{"compound": "beryllium sulfate", "space_group": "I-4", "method": "r2SCAN+rVV10", "static k value": 4.3}
{"compound": "sodium bismuth titanate", "space_group": "R3", "method": "HSE06", "static k value": 98.3, "lab value": "Bi0.5Na0.5TiO3 (alloy, R3c): static permittivity = 302.6 (ceramic, at 1 kHz)"}
{"compound": "ZnIr2S4", "space_group": "Fd-3m", "method": "r2SCAN+rVV10", "static k value": 11.7}
{"compound": "KTlSb2Te4", "space_group": "R-3m", "method": "r2SCAN+rVV10", "static k value": 83.2}
{"compound": "lutetium borate", "space_group": "C2/m", "method": "r2SCAN", "static k value": 7.4}
{"compound": "bismuth selenoiodide", "space_group": "Pnma", "method": "r2SCAN+rVV10", "static k value": 35.0}
{"compound": "BaCa2PN", "space_group": "Cc", "method": "r2SCAN", "static k value": 20.2}
{"compound": "SbAsF6", "space_group": "Pm", "method": "r2SCAN", "static k value": 6.1}
{"compound": "NaAu(SO4)2", "space_group": "P21/c", "method": "r2SCAN", "static k value": 7.8}
{"compound": "Rb4Ba5W7O28", "space_group": "P2", "method": "r2SCAN", "static k value": 8.4}
{"compound": "CaPa2N4", "space_group": "Pnma", "method": "r2SCAN", "static k value": 37.4}
{"compound": "LiV2ReO9", "space_group": "P4/n", "method": "r2SCAN", "static k value": 20.9}
{"compound": "K2NaB3O6", "space_group": "C2/c", "method": "r2SCAN", "static k value": 5.7}
{"compound": "copper scandium oxide", "space_group": "P2/c", "method": "r2SCAN", "static k value": 13.6}
{"compound": "KSnF3", "space_group": "R3c", "method": "r2SCAN", "static k value": 5.7}
{"compound": "K2Na(IO3)3", "space_group": "P3c1", "method": "r2SCAN", "static k value": 7.5}
{"compound": "Y2Zr3O9", "space_group": "P1", "method": "r2SCAN", "static k value": 20.1}
{"compound": "Nd4Ti3O12", "space_group": "R-3", "method": "PBEsol", "static k value": 57.2}
{"compound": "Pb2SeBr2", "space_group": "Pnma", "method": "r2SCAN+rVV10", "static k value": 53.0}
{"compound": "Li2SO4·H2O", "space_group": "P21", "method": "r2SCAN", "static k value": 5.2, "lab value": "static permittivity = 10 (single crystal, 300 K, largest value)"}
{"compound": "ZnIBr3", "space_group": "Fddd", "method": "r2SCAN+rVV10", "static k value": 7.9}
{"compound": "Rb2NaInF6", "space_group": "Fm-3m", "method": "r2SCAN", "static k value": 7.4}
{"compound": "PbHgP2Se6", "space_group": "P-1", "method": "r2SCAN", "static k value": 16.7}
{"compound": "monoclinic lithium metaborate", "method": "r2SCAN+rVV10", "static k value": 5.2}
{"compound": "La3AgGeS7", "space_group": "P63", "method": "r2SCAN", "static k value": 15.5}
{"compound": "CaSn(BO3)2", "space_group": "R-3", "method": "r2SCAN", "static k value": 8.5}
{"compound": "tin monoxide", "space_group": "Pca21", "method": "r2SCAN+rVV10", "static k value": 11.6, "lab value": "SnO (tP4, P4/nmm): static permittivity = 9.72"}
{"compound": "BeB2S4", "space_group": "Pc", "method": "r2SCAN", "static k value": 7.4}
{"compound": "half-Heusler ZrCoBi", "method": "r2SCAN", "static k value": 28.2}
{"compound": "CoAlV2O8", "space_group": "Cm", "method": "r2SCAN", "static k value": 18.2}
{"compound": "platinum(II) sulfide", "space_group": "P42/mmc", "method": "r2SCAN", "static k value": 13.7}
{"compound": "LuAgTe2", "space_group": "R-3m", "method": "r2SCAN+rVV10", "static k value": 23.7}